crystal, symmetry, system, functional, result, measured
RbAgO, I4/mmm, under biaxial strain of -1.5% in the (100) plane, PBE0@PBE, calculated electronic band gap 3.69 eV, -
NbMo2, P-3m1, under biaxial strain of +2.4% in the (0001) plane, GGA-PBEsol, electronic DOS in a window of about ±0.2 eV centered on the Fermi energy 0.563 states/eV per atom; mean biaxial stress (tension positive) 7.365 GPa, -
CsBiNb2O7, P4/mmm, -, MACE-MPA-0 (machine-learned potential), G_VRH 34.97 GPa; E_VRH 90.93 GPa; c11 195.8 GPa; c12 16.99 GPa; c13 46.03 GPa; c33 95.76 GPa, -
AgAl3, R-3m, -, MACE-MPA-0 (machine-learned potential), formation energy -0.03 eV per atom, -
Ga7P4As3, R3, -, GFN1-xTB (tight binding), G_VRH 31.85 GPa; E_VRH 81.89 GPa; c11 111.0 GPa; c12 43.27 GPa; c13 37.09 GPa; c33 116.0 GPa, -
Ge2SbScTe5, P3m1, "under uniaxial strain of +2% in the [1-100] direction, other dimensions fixed", GLLB-SC, calculated electronic band gap 0.73 eV, -
CdSe (cadmium selenide), P3221, using the HgSe cell parameters, PET-OMAD-S+D3(BJ) (machine-learned potential), c44 16.45 GPa; isotropic Poisson ratio (VRH) 0.287; longitudinal wave velocity of the polycrystalline aggregate 2.921 km/s; S-wave velocity of the polycrystalline material 1.597 km/s; elastic-constant Debye temperature T_D 184.6 K, "unstrained CdSe (P63mc): Poisson's ratio 0.37, longitudinal speed of sound 3.57 km/s (single crystal, low temperature, resonant Brillouin scattering), transverse speed of sound 1.54 km/s (300 K), Debye temperature 180 K"
NaZnP, P4/nmm, uniaxial strain ∥ [001]: -1.5%, GGA-PBE, volume per atom 19.0 Å³ per atom, -
B3P2As, I-4m2, uniaxial strain ∥ [100]: -0.5%, r2SCAN+D3(BJ), volume per atom 12.1 Å³ per atom, -
cubic zinc sulfide, -, under biaxial strain of -1.2% in the (001) plane, GGA-PBE, hole effective mass (harmonic mean over directions) 0.366 mₑ; energy relative to the unstrained structure 1.788 meV/atom; mean biaxial stress (tension positive) -1.096 GPa, "unstrained ZnS (zincblende, F-43m): hole mass 0.59 m_e (300 K)"
fcc palladium, -, at 3 gigapascals, revTPSS, electronic DOS in a window of about ±0.2 eV centered on the Fermi energy 2.053 states/eV per atom; mean carrier speed at the Fermi energy 3.047 10⁵ m/s, -
Sr3NCl3, Pm-3m, -, HSE03, calculated direct band gap 1.784 eV, -